DFT results

According to r²SCAN+rVV10, the band of the antisymmetric deformation of CH3 bonded to three Mo (the higher in wavenumber of 2 such; one mode per cell) at the reacting site after the step Pt(MeCp)Me3 → Pt(MeCp)Me2* + Me* on clean Mo(110) (cell covering 1.1 square nanometres) (remark: such values missed their lab check in r2SCAN+rVV10; other bonds also changed, which the equation doesn't show; the product may have lower forms) has a harmonic frequency of 1387 cm-1 and a harmonic wavenumber with deuterium substituted for hydrogen of 1002 cm-1. At the HSE06 hybrid DFT level, a Si dangling bond (backed by two Si and one O) with added F near the interface of Al-doped HfO2/SiO2 on Si(001) (0.5 Å into the Si from interface 4, the lower (001) face of Si against SiO2) (remark: one site in one model; the site was built around H, so may be tight; a lower structure may be missing; not checked against measurements) shows an Eb (positive if bound) vs. F_i at a depth of 6.6 Å in Si, at EF = Ev(Si) of 2.80 eV, a binding energy relative to interstitial F at a depth of 6.6 Å in the Si (positive if bound) with the Fermi level at Si midgap of 3.64 eV and a binding energy EB in the n-type limit (EF at the Si CBM, reference: F interstitial 6.6 Å into the Si, positive means bound) of 3.58 eV.